Q: What does HSE06 give for a defect pair of iron incorporated on the gallium sublattice and scandium incorporated on the gallium sublattice in GaN (charge +1, spin 2, about C1 symmetry, nucleus: Fe with 4 N at 1.87 to 1.94 Å, part of the defect and with the most spin)?
A: The net spin on the atom (in its Voronoi cell) is 3.743 electrons, the net s spin on the atom (in its PAW sphere) is 0.020 electrons, the net p spin on the atom (in its PAW sphere) is 0.068 electrons and the net d spin on the atom (in its PAW sphere) is 3.575 electrons.